First-principles data

| Compound | Symmetry | System | lab value | Theory | Remark | Result |
|---|---|---|---|---|---|---|
| Mg16Sb8N23Cl | P1 | - | - | r2SCANh | - | computed band gap with spin-orbit coupling 1.72 eV; density 4.33 g/cm³; energy above competing phases 61 meV/atom |
| Li2CaO2 | P-3m1 | - | - | r²SCAN | - | density 2.74 g/cm³; cohesive energy 4.63 eV/atom |
| (10-12)-oriented ZrN surface | P63/mmc | - | ZrN (Fm-3m): work function 3.9 eV | r²SCAN | - | work function 3.55 eV |
| (001)-oriented KLiAgSbS4 surface | P-421m | - | - | r2SCAN+rVV10 | perhaps lowered by a distortion | surface energy 0.80 J/m² |
| Sc3Zr3Ni2 | Cm | H_i | - | r²SCAN | - | binding energy of one added H atom 0.99 eV; volume that one added H atom takes up 1.5 Å³; change of the cell's net moment with one H atom added -0.63 μB |
| Na3CdOF3 | P4/mmm | - | - | r²SCAN | - | energy of formation -2.49 eV per atom |
| CuHgZnAlTe4 | I-4 | - | - | r2SCAN+rVV10 | - | energy above competing phases -1 meV/atom |
| Hf8Zr12O37S | P1 | - | - | r2SCANh | - | computed least direct gap 1.85 eV; density 7.50 g/cm³; energy above competing phases 92 meV/atom |
| TiSn3O5 | Pmc21 | - | - | G0W0 from r2SCAN (with r2SCAN's spin-orbit coupling added) | - | computed least direct gap by G0W0 with spin-orbit coupling 2.77 eV; computed excess of the least direct gap over the band gap by G0W0 with spin-orbit coupling 0.03 eV |
| K3Ir9In3Sn8 | P3m1 | - | - | r2SCAN+rVV10 | - | energy of formation -0.13 eV per atom |
| (105)-oriented TiNbTc surface | I4mm | - | - | r²SCAN | - | surface energy 2.60 J/m² |
| RbSc2Hf4B10O2 | P-6m2 | - | - | r²SCAN | - | computed band gap 0.00 eV |
| CaLaTaO4F2 | P-1 | - | - | r²SCAN | - | shear modulus 51 GPa; Young's modulus 132 GPa |
| UNi2P2 | I4/mmm | - | - | r²SCAN | - | largest atomic moment 2.16 μB; magnetisation 0.00 T; size of the spin polarisation at Fermi level 0.00 %; lead of parallel spins over the best other order -39 meV per magnetic atom |
| BaP2N4 | P6322 | - | - | r2SCAN+rVV10 | - | volume 13.1 Å³ per atom |
| Y3BiO7 | P-1 | - | - | r²SCAN | - | volume 13.8 Å³ per atom |